inward diffusion of N at the Si-terminated tetragonal WSi2(112) surface, the most weakly bound atom of an adsorbed layer of 9.7 N atoms/nm² (8 per cell), with the others left on the surface, from its most stable site on the surface to that up to 2.15 Å deep; r²SCAN+rVV10 + harmonic transition-state theory on rescaled rev-vdW-DF2 geometries and vibrations (remark: not checked against measurements; the layer reconstructs the surface, and other reconstructions may be lower; metastable, as a structure with one of the layer's atoms under the surface lies lower; the highest saddle may be that of a move along the surface); log10 of the rate coefficient in 1/s at 200 °C -2.0; log10 of the rate coefficient in 1/s at 300 °C 0.6; log10 of the rate coefficient in 1/s at 400 °C 2.5
product complex of the gas-phase ligand exchange Ir(hfac)(CO)2 + BH3 → IrH(CO)2 + BH2OC(CF3)(CHC(CF3)(O)), singlet; hfac: hexafluoroacetylacetonate; ωB97X-D3(BJ); B–O separation for the bond created by the reaction 1.47 Å; Mayer bond index of the B-O bond that the reaction creates 1.50
aqueous oxidation of the Si-C bond in Si(OSiH3)(OH)2-CH3, a cluster model of a low-k organosilicate, by H2O2 with F⁻, 3 additional explicit water molecules, 1 M preassociated etchant, stepwise oxidation; r²SCAN-D4/SMD//B3LYP-D4 (remark: this method missed its lab check); ΔG‡(25 °C, largest rise from reactants or any earlier minimum) 106.0 kJ/mol; lg(k/s⁻¹) per bond from Eyring theory at 25 °C and c(preassociated etchant) = 1 mol/L -5.8
clean β-Si3N4(0001) slab, Sn atom (bonded to 4 N, and to N of the surface) of intact adsorbed Sn(NMe2)4, at a coverage of 0.67/nm²; r²SCAN on r²SCAN+rVV10 geometries (remark: the surface is metastable, as it has a lower form); Sn Bader charge (ground state) 2.13 e
TaCl5* + H* → TaCl4* + HCl* on Si-terminated TaSi2(10-12) with a H precoverage of 13.8 per nm², lateral cell area: 1.53 nm²; harmonic transition-state theory on RPBE//rev-vdW-DF2 (remark: the surface itself rearranges; the layer rearranges into a higher form than its reference, and a lower one may exist; the barrier may be too low, as DFT didn't follow the whole path; DFT didn't follow the whole path; may be too fast, as any rise to the separated fragments isn't counted); log10 of the forward reaction rate per site in s⁻¹ at unit coverages and 200 °C -9.0; log10 of the forward reaction rate per site in s⁻¹ at unit coverages and 300 °C -5.1; log10 of the forward reaction rate per site in s⁻¹ at unit coverages and 400 °C -2.3
polar orthorhombic (Pca21) Hf0.5Zr0.5O2 with Sr on 6.25% of the cation sites and W on 6.25% of the cation sites, no applied stress, random alloy modelled by one Hf14Zr14Sr2W2O64 SQS, single-domain, axis convention: 1 the longest axis, 3 parallel to P on the fluorite-referenced branch; LDA (remark: not checked against measurements); d33 -3.7 pm/V; d31 -1.9 pm/V; d32 -1.9 pm/V; d15 -1.8 pm/V; d24 9.7 pm/V; piezoelectric strain coefficient d33,f of a laterally clamped film, along c -5.09 pm/V
otherwise clean InP(110), reaction AsHC(CH3)3* → AsH* + H* + CH2C(CH3)2(g) (β-hydride elimination; the group's β H atom goes to a surface P atom that is bonded to its site) at two bonded surface atoms (In-AsHC(CH3)3 and P-H), 1.47 nm² cell; r²SCAN+rVV10 (remark: not checked against measurements; a lower path may exist); activation barrier 2.67 eV; reverse reaction barrier relative to the adsorbed product state 1.01 eV
OH-terminated amorphous InGaZnO4 (6.9 OH nm⁻²), band of the twist of SiH2 bonded to N and O (one mode per cell) at the reacting site before the step O-SiH2(NEt2)* + H2O → O-SiH2(OH)* + HNEt2 (earlier: SiH2(NEt2)2 binds at O-H and loses NEt2 as HNEt2), A_cell = 1.2 nm²; r²SCAN+rVV10 (remark: one small patch, and a learned potential made the glass); relative weight of the specified vibration in the band 74 %
monoclinic HfO2 [P21/c], interstitial H next to interstitial O, net spin 1 μB at charge -2 and 0 μB at charge -3, in a metastable form at charge -3; HSE06 (remark: one charge is never the lowest (negative U); the pair isn't bound at some charges; from an extrapolated curve; such values missed their lab check); relaxation energy in charge state -3, from the equilibrium geometry of charge state -2 3.59 eV
unpassivated, adsorbate-free Ge(001) surface, 2×1, reaction H2S(g) → SH* + H* (dissociative adsorption) at the two atoms of one dimer (bare Ge and bare Ge), lateral cell area of 2.56 nm²; HSE06-D3(BJ)//r²SCAN+rVV10 (remark: not checked against measurements); binding energy before reaction (negative if bound) -0.83 eV; energy of reaction, from isolated reactants to product -1.73 eV
wurtzite gallium nitride [P63mc, no. 186], Pt_i center, charge +3, spin 1/2, about C1 symmetry, nucleus: N with 4 Ga at 1.96 to 2.03 Å and 1 Pt at 2.39 Å, 2.39 Å from the atom with the most spin; PBEsol on HSE06 geometries (remark: this charge is never the stable one); isotropic hyperfine parameter A_iso of ¹⁴N 34.7 MHz; nitrogen-14 anisotropic hyperfine parameter (A∥ − a)/2 10.3 MHz; spin-up minus spin-down electron count in the atom's Voronoi cell 0.205 electrons
amorphous In-Zn oxide (In:Zn = 1:5), Zn atom (bonded to 4 O; 3.98 Å from the defect) at interstitial H (charge +1; as a hydroxyl; nearest metals Zn at 2.4 Å, Zn at 2.4 Å, Zn at 2.6 Å, Zn at 2.6 Å and In at 2.7 Å); LAK on r²SCAN geometries (remark: such values missed their lab check; a learned potential made the glass); zinc-67 quadrupolar coupling C_Q 13.6 MHz
4H-silicon carbide, Cl_C–As_Si, 4H polytype, charge +1, spin 1/2, on the hexagonal site of C and the hexagonal site of Si, about Cs symmetry, nucleus: Si with 3 C at 1.83 Å and 1 Cl at 2.45 Å, with the most spin; r²SCAN on HSE06 geometries; spin-up minus spin-down electron count in the atom's Voronoi cell 0.302 electrons
Si(100)-(2×1):H with H–Si–Si–H dimers, surface Si atom (bonded to 2 H and 2 Si; 0.1 Å above the adsorbate-free surface's top heavy atom) beside adsorbed atomic H, at a coverage of 0.85/nm²; r²SCAN+rVV10 (remark: a bond of the surface opens); shortest Si–H bond 1.49 Å; maximum bond distance r_max(Si–H) 1.50 Å; silicon–silicon bond length 2.35 Å
RC of the gas-phase protolysis Cu(acac)2 + CH3CH(CH3)OH -> Cu(CH3CH(CH3)O)(acac) + Hacac, doublet; Hacac: acetylacetone (enol), acac: acetylacetonate; ωB97X-D3(BJ); Cu-O internuclear distance for the bond broken in going from reactants to products 1.95 Å; Cu-O Mayer bond order (bond broken by the reaction) 1.07; H-O internuclear distance for the bond broken in going from reactants to products 0.97 Å; H-O Mayer bond order (bond broken by the reaction) 0.96; Cu–O separation for the bond created by the reaction 2.40 Å; Mayer bond index of the Cu-O bond that the reaction creates 0.11
the reaction Si3H8* → SiH3SiH2* + SiH3* on Si-terminated CoSi2(111) precovered with 9.0 Cl per nm², 1.12 nm² cell; RPBE//rev-vdW-DF2 (remark: the surface itself rearranges; may include a further rebuilding of the surface; only an estimate, as no saddle converged; the top lies below the separated reactants or products); apparent activation energy relative to the gas-phase reactant 3.06 eV
P-on-In substitution close to the interface of a pseudomorphic In0.5Ga0.5As layer on InP(001), 3.8 Å inside the InP layer from interface no. 1, 4-fold P coordination; HSE06 (remark: one site in one model; shallow levels aren't counted); equilibrium trap charge state with the Fermi level at Ev of In0.5Ga0.5As 2 e; most stable defect charge when the Fermi energy is at the bottom of the In0.5Ga0.5As conduction band 1 e
α-cristobalite SiO2(101) with a single-silanol density of 4.9 nm⁻², band of the bend of OH bonded to Hf and Si (one mode per cell) at the reacting site before the step O-Hf(OMe)3* + H2O → O-Hf(OH)(OMe)2* + MeOH (earlier: Hf(OMe)4 monomer binds at O-H and loses OMe as MeOH), A_cell = 1.6 nm²; PBEsol (remark: not checked against measurements; rough, from few k-points); sum of the two in-plane components of the infrared intensity per cell 260 km/mol
Ga3AlP4 [P-43m], interstitial Cu, an ordered alloy; r2SCAN; Bader charge on Cu for defect charge state q = +1 0.32 e; Bader charge on Cu for defect charge state q = 0 0.20 e
gas-phase dissociative electron attachment e⁻ + TeMe(OSiMe3) → TeMe⁻ + OSiMe3; B2GP-PLYP-D3(BJ)//ωB97X-D3(BJ) (remark: not checked against measurements); thermochemical threshold Eth(0 K) 1.24 eV
YAl3N4 [Cm], Er on Y's site, an ordered alloy, with chemical potentials relative to the elements of 0 eV for Er and 0 eV for Y; r²SCAN with HSE06 band edges + a polaron self-interaction correction (remark: the guest's 4f shell is frozen; not checked against measurements); formation energy E_f of the defect with charge +1 for a Fermi level at the top of the valence band -0.68 eV
In-Ga-O in the amorphous phase (In:Ga at. ratio 1:1), O atom (neighbours Ga at 1.89 Å (which has 4 O), Ga at 2.15 Å (5 O), In at 2.22 Å (5 O), In at 2.38 Å (4 O); 2.68 Å from the defect) at interstitial H (charge -1; as H on metal; nearest metals Ga at 1.7 Å, In at 1.8 Å, Ga at 2.7 Å, In at 3.1 Å and Ga at 3.3 Å); LAK on r²SCAN geometries (remark: such values missed their lab check; a learned potential made the glass; usually not the lowest form at this charge; includes a lasting rearrangement of the glass); ¹⁷O C_Q 2.64 MHz; EFG asymmetry parameter η 0.46
the reaction (CH3)3CNH2* → CH3C(CH2)(CH3)NH2* + H* on Rh(111) precovered with 9.9 F per nm², 1.01 nm² cell; rev-vdW-DF2 (remark: this method missed its lab check on clean surfaces' barriers); Ea from the adsorbed reactant 0.58 eV; coverage-induced shift of the transition-state energy from its clean-surface value, both relative to the gas phase -1.01 eV
reaction IrCp(CO)2* → IrCp(CO)* + CO* on Ir(111) precovered with 5.0 O per nm², lateral cell area: 1.61 nm²; optB88-vdW//rev-vdW-DF2 (remark: the same calculation in rev-vdW-DF2 missed its lab check on clean surfaces' barriers; it binds differently on the clean surface); coverage-induced shift of the transition-state energy from its clean-surface value, both relative to the gas phase 0.97 eV